DFT results

At the RPBE//rev-vdW-DF2 level, the surface reaction Mo(NH)I2(ads) → Mo(NH)I(ads) + I(ads) on the Mo/N-terminated (001) plane of β-Mo2N (remark: this method puts whole depositions too far uphill; the program warned about an electronic state) shows a reaction energy (each species adsorbed separately) of -0.51 eV.

At the optB86b-vdW level, antiparallel bilayer ZrSe2 with AbC AcB stacking (biaxial strain ε = -4%, site order: bottom to top, uppercase = anion) (remark: not checked against measurements; rough, as the gap is nearly or fully closed) shows an electrostatic potential step (vacuum above minus below) of 21.3 mV, an interlayer shear mode of rigid layers of 13.1 cm-1, an interlayer breathing mode of rigid layers of 32.8 cm-1 and a mean electrostatic potential at the upper layer's atoms minus the lower's of 1.8 mV.